DFT results

compound; system; method; remark; peak retarding force on the leaving fragment [eV/Å]; height gained by the departing fragment at the maximum pull-back force [Å]
aminated monoclinic HfO2(001), with 3.8 bridging NH2 and 3.8 bridging OH per nm², then modified (added HCl: 5.7 per nm²); recoil ejection of Cl from the surface, kick along the outward normal to the Cl atom, which has no covalent bonds to the surface and lies 0.08 Å below the highest atom, 1.06 nm² cell at 0 K, one trajectory after a recoil of 1.248 eV, the departing fragment being the kicked atoms with any ligands that hung on them, less any that have broken away; r²SCAN molecular dynamics; may be off, as the trajectory didn't conserve energy well; 0.87; 3.53